DFT results

1. CrHfF6 [I4/mmm]: r2SCAN+U volume 17.3 Å³/atom
2. BaCu(SO$_4$)$_2$ [P$\bar{1}$]: r2SCAN+U volume 12.7 Å³/atom
3. MgIr2Si2 [P4/nmm]: DFT-r2SCAN volume 15.7 Å³/atom
4. Gd2V2O7 [C2]: r2SCAN+U volume 14.9 Å³/atom
5. Ca$_2$Cu$_2$Sn$_3$ [Cmcm]: DFT-r2SCAN volume 23.1 Å³/atom
6. ordered K$_{0.5}$Li$_{0.5}$Se [I$\bar{4}$2d]: r2SCAN+rVV10 volume 28.1 Å³/atom
7. Y2Mg3Ni2 [Cmmm]: DFT-r2SCAN volume 21.5 Å³/atom
8. Rb$_3$ReO$_5$ [P3$_1$21]: DFT-r2SCAN volume 19.4 Å³/atom
9. Ta$_2$NbW [Fm$\bar{3}$m]: DFT-r2SCAN volume 17.4 Å³/atom
10. C$_{12}$H$_{30}$O$_{24}$Sm$_2$ [P$\bar{1}$]: r2SCAN+rVV10 volume 9.4 Å³/atom
11. K4La3NpSe8 [R-3m]: r2SCAN+rVV10 volume 31.4 Å³/atom
12. Ti$_4$FeSi [P4/mcc]: DFT-r2SCAN volume 15.4 Å³/atom
13. Pd$_3$Te [I$\bar{4}$]: DFT-r2SCAN volume 17.4 Å³/atom
14. SrAu$_2$Bi$_4$ [Cmmm]: r2SCAN+rVV10 volume 28.9 Å³/atom
15. EuPdSn [Pnma]: DFT-r2SCAN volume 23.7 Å³/atom
16. La$_8$ZnIn$_2$ [C2/m]: DFT-r2SCAN volume 32.5 Å³/atom